According to r²SCAN, Ag7In4Ga (space group No. 12) has an atomic volume of 20 A^3/atom.
At the r2SCAN+rVV10 level, KBiCuBr5 (space group No. 15) shows an atomic volume of 33 A^3/atom.
At the r²SCAN level, HfPd7 (space group I4/mmm) shows a hyperbolic spectral bandwidth Δ(ħω) of 0.00 eV and an average interband ε₂ between 800 and 2500 nm of 36.
At the r2SCAN+U level, Cs2CoSiO4 (space group No. 36) shows an average Cs Bader charge of 0.86 e, an average Co Bader charge of 1.31 e, an average Si Bader charge of 3.29 e and an average O Bader charge of -1.58 e.
According to r²SCAN, Pd4Pt2Zn (space group C2/m) has a C44 of 77.1 GPa, a C55 of 44.1 GPa, a C66 of 94.8 GPa, a C15 of -17.1 GPa, a C25 of 6.0 GPa and a C35 of 20.2 GPa.
At the r2SCAN+U level, InGeMoO6 (space group No. 102) shows a formation energy per atom of -1.9 eV/atom.
According to r²SCAN, Hf4FeCoP2 (space group No. 6) has a P 3p electron count per atom (filled states) of 3.8 and a mean energy of the filled phosphorus 3p states measured from the Fermi level of -4.57 eV.
At the r²SCAN level, MgPd3Au2 (space group No. 65) shows a Pd 4d projected DOS at the Fermi level (states/eV per Pd atom) of 0.18 and an Au 5d projected DOS at the Fermi level (states/eV per Au atom) of 0.11.
According to r2SCAN+rVV10, C6H9N5Pd (space group P-1) has an E_hull of 143 meV/atom, an E_coh of 4.64 eV/atom and a calculated density of 2.14 g/cc.
According to r²SCAN, UPdGe (space group Pnma) has an electronic density of states at the Fermi level N(EF) of 0.63 per eV per atom.
At the r2SCAN+rVV10 level, Cs2Yb2BiP (space group No. 99) shows a mean Bader atomic volume of cesium of 42.8 Å^3, a mean Bader atomic volume of ytterbium of 20.6 Å^3, a mean Bader atomic volume of bismuth of 56.6 Å^3 and a mean Bader atomic volume of phosphorus of 45.6 Å^3.
According to r²SCAN, ZrMn6Ge6 (space group No. 191) has a real relative permittivity (n² − k²) at 633 nm of 2.6 and an Im(ε) at 633 nm of 23.
At the r²SCAN level, SrZrRuO6 (space group No. 163) shows an atomic volume of 14 A^3/atom.
According to r²SCAN, Y6Ru2Ga (space group No. 71) has an intraband plasma frequency of 1.53 eV, a √⟨v_F²⟩ of 1.59 ×10⁵ m/s, a product of resistivity and mean free path of 37.1 ×10⁻¹⁶ Ω m², a lowest plasma frequency ωp of 1.46 eV, a maximum plasma energy ħω_p of 1.60 eV and a ρλ product along the best axis of 33.8 ×10⁻¹⁶ Ω m².
At the r²SCAN level, LiAg3Pt2O6 (space group No. 12) shows a density-of-states mass of conduction electrons of 0.85 m₀, an effective density of states for electrons at T = 300 K of 2e+19 cm^-3, an energy difference between the first and second conduction bands of 0.72 eV, a valence-band hole effective mass of 2.6 m₀, a density of states effective mass of holes of 5.9 m₀ and an effective density of states in the valence band at 300 K of 3.6e+20 cm^-3.
According to r2SCAN+U+rVV10, Tl3In3CrBr8 (space group No. 12) has a conduction-band effective mass along b of 24 m₀ and a me*[001] of 24 m₀.
According to r2SCAN+rVV10, Bi4AuTe7 (space group No. 164) has an atomic volume of 33 A^3/atom.
According to r²SCAN, LiMg3(PO4)(P2O7) (space group No. 62) has a ΔE(VB1–VB2) of 0.00 eV.
According to r²SCAN, La2TiVS6 (space group P21/c) has a minimum Ti–S interatomic distance of 2.41 Å, a minimum V–S interatomic distance of 2.45 Å and a minimum La–S interatomic distance of 2.87 Å.
At the r²SCAN level, KBaYSi2O7 (space group No. 14) shows a K 3p electron count per atom (filled states) of 6.0, a centroid of the occupied K 3p PDOS (E_VBM = 0) of -11.71 eV, a Ba 5p electron count per atom (filled states) of 5.9, a centroid of the occupied Ba 5p PDOS (E_VBM = 0) of -10.29 eV, an Y 4d electron count per atom (filled states) of 1.2 and a centroid of the occupied Y 4d PDOS (E_VBM = 0) of -2.53 eV.
At the r²SCAN level, NiCu5Au6 (space group No. 71) shows a real relative permittivity (n² − k²) at 633 nm of -12 and an Im(ε) at 633 nm of 12.
According to r2SCAN+U, LiNbO3-type FeScO3 (space group R3c) has a density-of-states mass of conduction electrons of 19 m₀, an effective density of states for electrons at T = 300 K of 2e+21 cm^-3, a spacing of the two lowest conduction bands in the spin channel of the CBM of 0.02 eV, a valence-band hole effective mass of 5.3 m₀, a density of states effective mass of holes of 18 m₀ and an effective density of states in the valence band at 300 K of 2e+21 cm^-3.
According to r2SCAN+rVV10, Sc4C2F3 (space group No. 164) has a Vzz at the C nucleus of 0.40 ×10²¹ V/m² and an EFG asymmetry parameter η at the C site of 0.00.
At the r2SCAN+rVV10 level, LaPuH2I4 (space group No. 187) shows a μ0M of 0.25 T.
According to r2SCAN + SOC, Fr3Rb(TeO3)2 (space group No. 164) has a VB spin splitting of 0.00 meV, a spin-splitting parameter α of the valence band of 0.00 eV Å, a magnitude of the conduction-band spin splitting of 0.00 meV and a SOC-induced spin-splitting parameter α (conduction band) of 0.00 eV Å.
According to r²SCAN, HfPdAg (space group No. 107) has a C11 of 197 GPa, a C12 of 154 GPa, a C13 of 107 GPa, a C33 of 244 GPa, a C44 of 67.4 GPa and a C66 of 109 GPa.
According to r2SCAN+rVV10, Tl2Y2Te3Se (space group P3m1) has a formation energy per atom of -1.3 eV/atom.
According to r2SCAN+U, Ca2MnRuO6 (space group C2/m) has a μ0M of 0.10 T and a spin polarization P at the Fermi energy of 100 %.
According to r²SCAN, Zr3O (space group No. 155) has a bulk resistivity times mean free path along the axis where the product is largest of 59.3 ×10⁻¹⁶ Ω m².
According to r²SCAN, ZrMn6Ge5Sb (space group No. 187) has an average Zr Bader charge of 1.56 e, an average Mn Bader charge of 0.27 e, an average Ge Bader charge of -0.59 e and an average Sb Bader charge of -0.21 e.
At the r2SCAN + SOC level, aluminogermanate sodalite Li4Al3Ge3O12I shows a VB spin splitting of 0.00 meV and a magnitude of the conduction-band spin splitting of 0.00 meV.
According to r²SCAN, Ni5Cu2Zn5 (space group C2/m) has a formation energy per atom of -0.2 eV/atom.